With DFT-PBEsol, we obtain for the (112̄0) surface plane of α-GeTe (R3m) (4.2 Å slab) (remark: doubtful: it includes the strain energy of another functional's geometry) a surface formation energy of 0.30 J m-2.

Calculations on the (101̄0) surface plane of wurtzite GaAs (P6₃mc) (7.0 Å slab) with DFT-PBE yield a surface formation energy of 0.47 J m-2. Experimentally, GaAs (F-43m) has a surface energy of 0.87 J/m² ((110) face, fracture energy, fracture experiments).

With PBE+D3, we obtain for the (0001) surface of alpha-Ga2O3 (R-3c) (4.5 Å film) (remark: doubtful: it includes the strain energy of another functional's geometry) a surface formation energy of 1.25 J m-2.

With DFT-r2SCAN, we obtain for the (100) surface plane of Ti₄NbN₅ (I4/m) (13.5 Å slab) (remark: doubtful: it includes the strain energy of another functional's geometry) a surface formation energy of 1.94 J m-2.

Calculations on the (101̄0) surface plane of ReRu (R3̄m) (3.9 Å slab) with DFT-PBEsol yield a surface formation energy of 3.43 J m-2.

Calculations on the (001) surface of Ru (Fm-3m) (5.6 Å film) with DFT (LDA) (remark: doubtful: it includes the strain energy of another functional's geometry) yield a surface formation energy of 3.83 J m-2.

With MACE-MPA-0 (machine-learned potential), we obtain for the (110) surface plane of Ta₂O₅ (Cmmm) (11.0 Å slab) a surface formation energy of 0.59 J m-2.

Calculations on the (100) surface plane of ZrPtSi₂ (Pmn2₁) (8.1 Å slab) with optB86b-vdW (remark: doubtful: it includes the strain energy of another functional's geometry) yield a surface formation energy of 1.42 J m-2.

With DFT-PBE, we obtain for the (100) surface of PtPdSi2 (Pmn21) (3.6 Å film) (remark: doubtful: it includes the strain energy of another functional's geometry) a surface formation energy of 1.29 J m-2.

Calculations on the (100) surface of beta-Li2SO4 (P21/c) (8.1 Å film) with r2SCAN+D4 (remark: doubtful: it includes the strain energy of another functional's geometry) yield a surface formation energy of 0.40 J m-2.

With DFT-r2SCAN, we obtain for the (110) surface plane of NiCu₂ (Fm3̄m) (11.3 Å slab) a surface formation energy of 1.47 J m-2.

With MACE-MPA-0+D3(BJ) (machine-learned potential), we obtain for the (0001) surface of ScInO3 (R-3) (4.8 Å film) a surface formation energy of 1.67 J m-2.